DFT results

Task: estimate the PBE result for Y₂FeAlO₆ (Fm-3m, cubic) (at 20 GPa).
Answer: volume 9.5 Å³ per atom

Q: What does PBEsol give for RhPt (R-3m) (-0.8% biaxial strain in the (0001) plane)?
A: The density of states within about 0.2 eV of the Fermi level is 1.657 states/eV per atom, the mean Fermi velocity is 4.355 10⁵ m/s, the energy relative to the unstrained cell is 3.266 meV/atom and the mean in-plane stress, positive in tension is -4.246 GPa.

Q: What does LDA give for CaCO₃ (Pnma, orthorhombic) (+0.8% biaxial strain in the (001) plane)?
A: The mean electron mass is 1.32 electron masses.

Task: estimate the PBEsol result for SiO₂ (Ima2, orthorhombic) (+1.5% biaxial strain in the (001) plane).
Answer: density 1.775 g/cm³, mean distance to the nearest neighbour 1.630 Å, shortest distance from Si to its first shell of neighbours 1.626 Å, longest distance from Si to its first shell of neighbours 1.640 Å and strain normal to the (001) plane 0.450 %
Experiment gives unstrained SiO2 (hexagonal quartz-like) a density of 2.65 g/cm³.